{"formula": "amorphous HfO2 with 6.7 F per nm²", "case": "surface Hf atom (bonded to 5 O and F, and to C of the adsorbate; 3.3 Å below the adsorbate-free surface's top heavy atom) beside intact adsorbed InMe3, coverage 0.84 per nm²", "xc": "r2SCAN ΔSCF on r2SCAN+rVV10 geometries", "remark": "its lab check passed, but had no case like this; one small patch, and a learned potential made the glass; the surface is metastable, as it has a lower form; less sure for a transition metal in a compound", "Hf 4f7/2 CLS relative to the substrate component [eV]": 0.74, "Hf 4f7/2 XPS shift due to initial-state effects, measured from the substrate's own peak [eV]": 0.76, "Hf 4f7/2 XPS shift due to final-state effects, measured from the substrate's own peak [eV]": -0.02}